Simulation summary

HSE06@PBE run on cubic double perovskite Ba2ZnWO6 finished: computed widest gap near the Fermi level = 4.847 eV, computed gap between filled and empty levels = 4.847 eV
TM run on BaSrCdAs2 in Cmc2_1, #36, (100) surface, 4.5 Å film (remark: doubtful: it includes the strain energy of another functional's geometry) finished: surface energy = 0.79 J/m²
BLYP run on CaPtGeSi2 in I4mm, #107, As_Ge center, 1 in 9 finished: density of states within about 0.4 eV of the Fermi level = 0.286 states/eV per atom
HSE06 run on ThCr2Si2-type RbCo2Se2 in I4/mmm, (101) surface, 11.0 Å film finished: ionization potential = 4.63 eV
PET-OMat-S (machine-learned potential) run on Sc2Pd8Te in P4/mmm, #123, neutral Pd_Sc center, 33-atom cell, from the pure elements finished: defect formation energy = 3.22 eV
rSCAN run on YIr3AlB in P6_3/mmc, #194 (remark: doubtful: it includes the strain energy of another functional's geometry) finished: energy of mixing from YIr3B2 and YIr3Al2 in the P6/mmm structure = 182.4 meV/atom
rMS-RPBEl run on CaV2Ga4 in I4/mmm, #139, (101) surface, 12.1 Å film (remark: doubtful: it includes the strain energy of another functional's geometry) finished: surface energy = 1.48 J/m²
HSE06 run on MgSc2Se in R-3m, #166, (11-20) surface, 9.0 Å film (remark: doubtful: it includes the strain energy of another functional's geometry) finished: surface energy = 0.99 J/m²
r2SCAN run on SrZnOTe in Cmc2_1, #36, (100) surface, 10.6 Å film finished: ionization potential = 5.00 eV
r2SCAN run on Y2Sc5GaN8 in C222, #21, neutral N_i center, 32-atom cell finished: largest shift of a host atom = 1.061 Å
PET-OMAD-S (machine-learned potential) run on Rh2Pt in I4/mmm, #139, (110) surface, 9.5 Å film finished: surface energy = 2.47 J/m²
vdW-DF3-opt2 run on Ta2S, vanadium atom occupying a tantalum lattice site (13-fold site) in a sheet, 6.25% V (remark: doubtful) finished: work function = 4.24 eV